Computed values

compound & space group & functional & result \\
\hline
Li₂Hg₈In₃ & Cmmm, no. 65 & r²SCAN & nearest neighbours (Li–Hg) 2.76 Å; nearest neighbours (Hg–In) 3.01 Å \\
RbBS3 & P21/c & r²SCAN & nearest neighbours (B–S) 1.90 Å; nearest neighbours (Rb–S) 3.39 Å \\
MnSnSb₂O₈ & Cmmm, no. 65 & r²SCAN+U & nearest neighbours (Sb–O) 1.95 Å; nearest neighbours (Sn–O) 2.03 Å; nearest neighbours (Mn–O) 2.12 Å \\
BiIn₃S₄ & Cc, no. 9 & r²SCAN+rVV10 & nearest neighbours (In–S) 2.50 Å; nearest neighbours (Bi–S) 2.62 Å \\
BaFe₂F₇ & P1̄, no. 2 & r²SCAN+U & nearest neighbours (Fe–F) 1.88 Å; nearest neighbours (Ba–F) 2.65 Å \\
SrRu₂P₂ & I4/mmm, no. 139 & r²SCAN & nearest neighbours (Ru–P) 2.31 Å; nearest neighbours (Sr–P) 3.32 Å \\
Pd₇P₃ & R3̄, no. 148 & r²SCAN & nearest neighbours (Pd–P) 2.30 Å \\
Ag₂GeSe₂S & Cmc2₁, no. 36 & r²SCAN+rVV10 & nearest neighbours (Ge–S) 2.29 Å; nearest neighbours (Ge–Se) 2.31 Å; nearest neighbours (Ag–S) 2.53 Å \\